DFT results

Ba4MgIn (P4/mmm) was studied in SCAN+rVV10, where its calculated band gap equals 0.00 eV. Within DFT (PBEsol), Te (P3121) (+1% uniaxial strain along [0001]) (remark: doubtful: it relaxed to a cell whose proportions differ from the given one's by over 8%) is found to have a calculated band gap of 0.00 eV. As measured, unstrained Te (P3121) has a band gap of 0.34 eV (300 K).